Calculated properties

r2SCAN gives G-phase MnAl$_{12}$ a lattice constant a of 7.408 Å, a D$_{calc}$ of 3.094 g/cm^3, a mean nearest-neighbour (NN) spacing of 2.640 Å and a shortest interatomic distance of 2.640 Å. As measured, it has a = 7.5 Å (1/0 cubic approximant).
PBEsol gives Mo substituting for Mn in BaMn2Sb2 (I4/mmm) (10% Mo) (remark: not the ground state; doubtful: the cells may differ in a second way, such as a distortion that only some of them made, so their differences needn't come from the stated change) a lattice constant a of 4.367 Å, a c lattice constant of 12.99 Å, a mean dopant-site bond length (CN = 4) of 2.722 Å and a per-atom volume change ΔV/V$_0$ of 0.261 %.
PBE predicts that W$_2$Ni$_3$Si (tungsten nickel silicide) (P6$_3$/mmc, no. 194) has a lattice constant a of 4.751 Å and a c lattice constant of 7.546 Å.
r2SCAN gives substitutional gallium on the silicon site (site 1 of 2) in ordered Ge$_{0.25}$Si$_{0.75}$O$_2$ (Immm, no. 71) (site fraction 1/9) a lattice constant a of 5.504 Å, a unit-cell parameter b of 6.039 Å, a c lattice constant of 6.039 Å, a mean dopant-site bond length (CN = 6) of 1.919 Å and a per-atom volume change ΔV/V$_0$ of 2.319 %.
PBEsol predicts that intermetallic CoNiCu (P3m1, no. 156) has a lattice constant a of 2.463 Å, a c lattice constant of 6.094 Å, a D$_{calc}$ of 9.399 g/cm^3, a mean nearest-neighbour (NN) spacing of 2.433 Å and a shortest interatomic distance of 2.419 Å.
PBE gives NiCoSi$_4$ (nickel cobalt silicide) (R-3m, no. 166) a lattice constant a of 3.805 Å, a c lattice constant of 18.65 Å, a D$_{calc}$ of 4.898 g/cm^3, a mean nearest-neighbour (NN) spacing of 2.311 Å and a shortest interatomic distance of 2.295 Å.
PBE predicts that P substituting for Ge (site 5 of 7) in Ge7Si (P3m1) (1 in 28) has a lattice constant a of 4.056 Å, a c lattice constant of 13.19 Å, a mean dopant-site bond length (CN = 4) of 2.473 Å and a per-atom volume change ΔV/V$_0$ of 0.113 %.
PBE predicts that B20 chromium monosilicide has a lattice constant a of 4.593 Å, a D$_{calc}$ of 5.490 g/cm^3, a mean nearest-neighbour (NN) spacing of 2.310 Å and a shortest interatomic distance of 2.310 Å. Experiment gives it a = 4.629 Å (B20 (FeSi type), X-ray diffraction) and a density of 5.38 g/cm³ (B20).
PBE+D3(BJ) gives ordered In$_{0.5}$Ga$_{0.5}$Se (Pm, no. 6) a lattice constant a of 6.760 Å, a unit-cell parameter b of 3.896 Å, a c lattice constant of 16.36 Å, a D$_{calc}$ of 5.279 g/cm^3, a mean nearest-neighbour (NN) spacing of 2.551 Å and a lattice parameter β (conventional cell) of 90.00 deg.
PBE gives YScO3 (Pnma) a lattice constant a of 5.736 Å, a unit-cell parameter b of 7.985 Å, a c lattice constant of 5.449 Å, a D$_{calc}$ of 4.840 g/cm^3, a mean nearest-neighbour (NN) spacing of 2.129 Å and a shortest interatomic distance of 2.089 Å. As measured, it has a density of 4.931 g/cm³ (perovskite, from unit-cell volume).
PBEsol predicts that substitutional sodium on the scandium site in MgScGe$_2$ (magnesium scandium germanide) (Amm2, no. 38) (doped with 25% sodium) has a lattice constant a of 3.804 Å, a unit-cell parameter b of 4.083 Å, a c lattice constant of 9.998 Å, a mean dopant-site bond length (CN = 7) of 2.948 Å and a per-atom volume change ΔV/V$_0$ of 2.847 %.
PBEsol gives intermetallic TiPdCdZn (Pmm2, no. 25) a lattice constant a of 2.992 Å, a unit-cell parameter b of 4.588 Å and a c lattice constant of 4.658 Å.
r2SCAN gives substitutional hafnium on the zirconium site in anatase-type zirconium oxide (I4$_1$/amd, no. 141) (site fraction 1/18) a lattice constant a of 4.012 Å, a c lattice constant of 10.69 Å, a mean dopant-site bond length (CN = 6) of 2.086 Å and a per-atom volume change ΔV/V$_0$ of -0.135 %.
PBEsol predicts that substitutional germanium on the antimony site in Ga$_4$Al$_2$As$_5$Sb (Pm, no. 6) (site fraction 1/4) has a lattice constant a of 7.028 Å, a unit-cell parameter b of 4.021 Å, a c lattice constant of 9.962 Å, a mean dopant-site bond length (CN = 4) of 2.430 Å and a per-atom volume change ΔV/V$_0$ of -1.019 %.
PBEsol predicts that substitutional iodine on the sulfur site (next to 3 Sn) in TiSn$_3$S$_8$ (titanium tin sulfide) (R-3m, no. 166) (doped with 6.25% iodine) has a lattice constant a of 7.413 Å, a c lattice constant of 17.36 Å, a mean dopant-site bond length (CN = 3) of 2.979 Å and a per-atom volume change ΔV/V$_0$ of 3.538 %.
PBE+D3(BJ) gives SbNbS$_4$ (P-6m2, no. 187) a lattice constant a of 3.420 Å and a c lattice constant of 11.98 Å.